crystal  space group  method  result
cubic SnRh$_3$  No. 221  r²SCAN  crystal density 11.75 g/cm3; energy above the convex hull of competing phases 44 meV atom⁻¹; E$_{coh}$ 5.14 eV/atom; total density of states (TDOS) at E$_F$ 0.89 per eV per atom
cubic RuMnTiZr$_3$O  No. 216  a learned potential, on a structure that the potential relaxed and DFT didn't  mean atomic volume of the structure optimised with a machine-learned potential and not with DFT 15.64 A^3/atom; MLFF formation energy E$_{form}$ of the MLFF-optimised structure without DFT re-optimisation -1.111 eV/atom; MLIP energy above competing phases (MLIP-relaxed structure, no DFT relaxation) 22 meV atom⁻¹